We ran r2SCAN+rVV10 on the (100) surface of body-centred tetragonal (P42/mnm) GaN (bare, lowest termination found) (remark: not checked against measurements) and found that its surface energy is 1.49 J/m².